Computed values

amorphous In-Zn oxide (In:Zn = 5:1), O atom (bonded to 3 In and 1 Zn; 3.68 Å from the defect) at interstitial H (charge -1; as a hydroxyl; nearest metals Zn at 2.4 Å, Zn at 2.4 Å, Zn at 2.5 Å, In at 2.5 Å and In at 3.1 Å)
functional: DFT (r2SCAN)
remark: such values missed their lab check; a learned potential made the glass; metals trap two of the electrons, and in HSE06 such forms are almost never as stable as charge +1; includes a lasting rearrangement of the glass
quadrupole coupling C_Q of ¹⁷O: -1.92 MHz
field-gradient asymmetry η: 0.79

gallium arsenide (GaAs) (space group F$\bar{4}$3m, No. 216), ordered alloy with Ge substituting for 1 of 8 Ga atoms, Ga$_7$GeAs$_8$ (F$\bar{4}$3m), uncharged cell, pure shear stress on (111) along [11$\bar{2}$], other stresses zero
functional: DFT (r2SCAN)
remark: not checked against measurements; another distortion may set in much earlier; earlier instabilities weren't tested
ideal shear strength (first peak of the true stress): 5.70 GPa
engineering shear strain at the peak stress: 45.5 %
change in the ideal shear strength from the pure host's: -10.3 %

an extra C atom in amorphous Ru72B28, in one cell, at the highest saddle of the easiest endless path, with nearby atoms Ru 1.87, Ru 1.91, Ru 1.96, Ru 2.22 Å away, without zero-point energy
functional: RPBE on rescaled r2SCAN geometries
remark: not checked against measurements; for H in metallic glasses such barriers are mostly above the measured ones; a learned potential made the glass
activation energy of permeation (per atom, from diamond): 1.81 eV

bixbyite In2O3 (space group Ia-3), Co on In's site, on the In site with 6 O neighbours at a mean 2.18 Å, net spin 3 μB at charge +1 and 4 μB at charge 0, in a metastable form at charge +1
functional: HISS
remark: such values missed their lab check
vertical emission energy if radiative (electron capture at charge +1): 1.76 eV

EtSH adsorbed on bare β-Si3N4(10-10), coverage 0.76 per nm², intact
functional: rev-vdW-DF2//r2SCAN+rVV10
remark: not checked against measurements
adsorption energy (negative if bound): -1.73 eV

cubic platinum (Pt) (space group Fm$\bar{3}$m, No. 225), Br interstitial (Br$_{i}$), Br at its preferred site, with 4 Pt in its coordination shell
functional: DFT (r2SCAN)
remark: run without spin, though r2SCAN would give the crystal moments; rough, from a coarse k-mesh
relaxation volume: 31.9 Å³

cubic ordered Ga$_{0.75}$Al$_{0.25}$P (space group P$\bar{4}$3m, No. 215), Ba on the Al site (Ba$_{Al}$), alloy with an ordered atomic arrangement
functional: DFT (r2SCAN)
Bader charge of the Ba atom (defect charge 0): 1.29 e
Bader charge of the Ba atom (defect charge -1): 1.29 e

NbCl$_5$ on CH$_3$-covered, Si-terminated NbSi$_2$(10$\bar{1}$2) (CH$_3$ coverage 6.5 nm⁻²), lateral cell area: 1.53 nm²
functional: optB88-vdW//rev-vdW-DF2
remark: may include a further rebuilding of the surface; a rough estimate, and no saddle; the path's top lies elsewhere
energy to press the molecule through the layer, relative to the gas: 0.45 eV

protonolysis reaction SiHCl$_2$OH(g) + H$_2$O(g) → SiHCl(OH)$_2$(g) + HCl(g)
functional: ωB97M-V//ωB97X-D3(BJ)
reaction enthalpy at 298 K: -15.6 kJ/mol
Gibbs energy of reaction at 100 °C and 1 bar: -16.2 kJ/mol
Gibbs energy of reaction at 200 °C and 1 bar: -16.5 kJ/mol
Gibbs energy of reaction at 300 °C and 1 bar: -16.9 kJ/mol
Gibbs energy of reaction at 400 °C and 1 bar: -17.4 kJ/mol

Al8SbAs7 (space group F-43m), H on Sb's site, an ordered alloy
functional: hybrid DFT (HSE06)
remark: a charge may not be stable
transition level above valence band (0/-2): 1.64 eV
transition level below conduction band (0/-2): 0.03 eV

cubic magnesium oxide (MgO) (space group Fm$\bar{3}$m, No. 225), B on the Mg site adjacent to Ti on the Mg site (B$_{Mg}$–Ti$_{Mg}$), charge 0, spin 3/2, about C1 symmetry, nucleus: Mg with 6 O at 2.02 to 2.12 Å and 1 B at 2.53 Å, 4.26 Å from the atom with the most spin
functional: hybrid DFT (HSE06)
remark: a state with opposed spins is lower; the ground state is unsure; the isotropic part lacks core polarization
isotropic ²⁵Mg hyperfine coupling a: -1.33 MHz
axial ²⁵Mg hyperfine coupling b (A∥ = a + 2b): -0.07 MHz

monoclinic IGZO (InGaZnO$_4$) (space group P2/m, No. 10), Al on the Zn site adjacent to a vacancy on the Zn sublattice (Al$_{Zn}$–V$_{Zn}$), cation-ordered structure, total magnetic moment 1 μB for q = 0 and 0 μB for q = -1
functional: HISS
remark: one charge is never the lowest (negative U); such values missed their lab check
vertical emission energy if radiative (electron capture at charge 0): 1.02 eV
vertical photoionization energy (electron release from charge -1): 3.85 eV
vertical emission energy if radiative (hole capture at charge -1): 0.20 eV
vertical photoionization energy (hole release from charge 0): 3.03 eV

Be-alloyed rock-salt SrO containing 4 Be in place of Sr per 16 formula units, P1, one SQS, σ$_{ij}$ = 0, pseudocubic frame with a ≤ b ≤ c
functional: DFT (PBEsol)
remark: not checked against measurements; includes local shifts around the defects
mean polar displacement of Sr along a: 0.027 Å
mean polar displacement of Sr along b: 0.076 Å
mean polar displacement of Sr along c: 0.039 Å
ionic polarization from formal charges: 14.9 μC/cm²

cubic boron phosphide (BP) (space group F$\bar{4}$3m, No. 216), tensile loading in the [100] direction, uniaxial stress state
functional: DFT (r2SCAN)
volume change (at 15% tensile strain): 12.1 %
volume change (at 17.5% tensile strain): 14.6 %
volume change (at 20% tensile strain): 17.3 %
volume change (at 22.5% tensile strain): 20.0 %
volume change (at 25% tensile strain): 23.0 %
volume change (at 27.5% tensile strain): 26.1 %

interstitial hydrogen in amorphous indium lanthanum oxide (In:La = 5:1), -1 charge, hydroxyl H on an O linked to In at 2.21, 2.27 Å and La at 3.05 Å, next O at 1.92 Å from H
functional: DFT (r2SCAN)
remark: a learned potential made the glass; this method's wavenumbers just missed their lab check
harmonic O-H stretch wavenumber: 3427 cm-1
O-H bond length: 0.980 Å
Bader charge of H: 0.58 e

vitreous Hf$_2$Si$_2$O$_5$N$_2$, reaction Si-O + HBr → Si-Br + H-O of one molecule with one Si-O bond, at one 1.6 Å bond picked for a low transition state and for a low product, with the attacked Si bonded to 3 O and 1 N, and the leaving O to 1 Si and 1 Hf at an angle of 137° to the bond
functional: transition-state theory on r2SCAN+rVV10
remark: not checked against measurements; a learned potential made the glass; other bonds change too; may be several orders of magnitude too high; the search is unsure in glasses with a metal; the highest of 2 saddles; rough, as the saddle's unstable mode wasn't resolved; the attacked bond doesn't fully break; no tunnelling or back reaction
log10 of the rate per bond in s⁻¹ (in equilibrium with the gas at 1 bar, 25 °C): -10.8